Computed values

compound  space group  system  theory  remark  result
CuNbS<sub>2</sub>  P6<sub>3</sub>mc  -  DFT-r2SCAN  -  mass density 5.60 g/cm³; E<sub>hull</sub> (compound itself excluded from the hull) 29 meV/atom; E<sub>coh</sub> per atom 5.03 eV per atom
wurtzite-stannite Cu2ZnGeS4  Pmn21  -  HSE06 with spin-orbit coupling where it matters, averaged at 300 K, over all directions  -  average hole effective mass (HSE06) 0.84 m₀
ZrWMo  Imma  (013) face  DFT-r2SCAN  -  E<sub>vac</sub> − E<sub>F</sub> 3.92 eV
zinc-blende InP  F-43m  Sn on In's site  a hydrogen-like model (on r2SCAN+rVV10's band mass)  a hydrogen-like estimate  HSE06-calculated depth ΔE of the deepest defect level from the closer of E<sub>c</sub> and E<sub>v</sub> 0.01 eV; Sn donor level below the conduction band minimum (HSE06) 0.01 eV
SrPtSn  Pnma  -  DFT-r2SCAN  -  mass density 9.11 g/cm³; E<sub>hull</sub> (compound itself excluded from the hull) -36 meV/atom; E<sub>coh</sub> per atom 4.51 eV per atom; D(E<sub>F</sub>) 0.39 per eV per atom
luzonite Ga3AlAs4  P-43m  Ge on Ga's site  a hydrogen-like model (on r2SCAN's band mass)  a hydrogen-like estimate  HSE06 donor ionization energy 0.01 eV; HSE06-calculated depth ΔE of the deepest defect level from the closer of E<sub>c</sub> and E<sub>v</sub> 0.01 eV
Hf<sub>2</sub>TiO<sub>6</sub>  P4<sub>2</sub>/mnm  -  a search for hops corrected in HSE06 (with a learned potential, which alone relaxed some or all structures)  -  activation energy for oxygen migration in all three dimensions by the vacancy mechanism, calculated with HSE06 1.26 eV
MgCoGe<sub>2</sub>  Cmcm  (010) face, spin-paired calculation  DFT-r2SCAN  -  specific surface energy 1.03 J/m^2